Computed values

At the r2SCAN+rVV10 level, a neutral Si atom on Sb's site in clean InSb(110) (1.80 nm² cell) shows an average bond length between Si in the outermost atomic layer and its host neighbors of 2.60 Å, a mean distance from Si in the second atomic layer to its bonded host neighbours of 2.59 Å, an avg. Si-host bond length (Si in atomic layer 3) of 2.60 Å, a mean Si–host nearest-neighbor distance in the fourth atomic layer of 2.59 Å and a mean bond length ⟨d(Si–host)⟩ for Si at a site in the 6th atomic layer of 2.59 Å.